compound, symmetry, case, theory, remark, result
AlIn2O6Y, No. 146, using the ScIn2AlO6 cell parameters, GGA-PBE, doubtful, hole eff. mass (directional harmonic avg.) 3.459 m_0
arsenolite (As2O3), Fd-3m, -, DFT-LDA, doubtful, hole eff. mass (directional harmonic avg.) 2.800 m_0
BiNa2O6Sb, No. 146, +0.5% (0001) biaxial strain, SCAN, doubtful: the cell isn't fully relaxed, hole eff. mass (directional harmonic avg.) 5.707 m_0; E_strain 0.461 meV/atom; direction-averaged in-plane stress σip (positive for tension) 1.279 GPa
Sc2InAlO6, P-6m2, on the lattice of Sc2GaAlO6, mBJ, doubtful, hole eff. mass (directional harmonic avg.) 1.892 m_0
Bi2O4RbTl, No. 5, "under uniaxial strain of +2% in the [100] direction, other dimensions fixed", GGA-PBE, doubtful, hole eff. mass (directional harmonic avg.) 2.006 m_0
YTaBr2Cl6, P1, +0.5% uniaxial strain along [001], PBE+D3(BJ), doubtful, hole eff. mass (directional harmonic avg.) 2.419 m_0
ScSiGeNbO8, I-4m2, -, GGA-PBE, -, hole eff. mass (directional harmonic avg.) 2.857 m_0
MgSSeZn, No. 25, uniaxially strained by +2% along [001], GGA-PBE, -, hole eff. mass (directional harmonic avg.) 0.441 m_0; E_strain 1.115 meV/atom; σ_uniaxial (tensile > 0) 0.845 GPa
GeSi11, No. 25, -, GGA-PBE, -, hole eff. mass (directional harmonic avg.) 0.208 m_0
ScCu3S3, R-3, -, DFT-LDA, -, hole eff. mass (directional harmonic avg.) 0.369 m_0
HfO8Ti3, No. 8, "-3.6% equibiaxial strain in (001), other strain components zero", GGA-PBEsol, -, hole eff. mass (directional harmonic avg.) 2.586 m_0; direction-averaged in-plane stress σip (positive for tension) -17.44 GPa
Ba2TiSnO6, P4/mmm, -0.8% biaxial strain in the (100) plane, r²SCAN, doubtful, hole eff. mass (directional harmonic avg.) 1.214 m_0